Within rev-vdW-DF2, Ru(Me-amd)2(CO)2 adsorbed on Al-terminated RuAl(100) (Me-amd: N,N'-dimethylacetamidinate) (remark: this method missed its lab check) is found to have an adsorption energy ΔE_ads (exothermic negative) of -2.19 eV and an energy of formation from Ru(s), CH4(g), NH3(g), H2O(g) and H2(g) of 10.96 eV. Within transition-state theory on PBEsol with r2SCAN+rVV10's prefactor, a single Ir adatom at a B-type step on Ir(111) with Al in every other edge site (remark: the same calculation in r2SCAN+rVV10 missed its lab check on barriers; the adatom is metastable, as it's lower once it enters or rearranges the surface; the added element's arrangement is assumed) is found to have a Γ_hop per path on the terrace at 25 °C of 5.4e+06 s⁻¹, a Γ_hop per path on the terrace at 100 °C of 7.2e+07 s⁻¹, a Γ_hop per path on the terrace at 250 °C of 1.4e+09 s⁻¹ and a Γ_hop per path on the terrace at 400 °C of 7.2e+09 s⁻¹.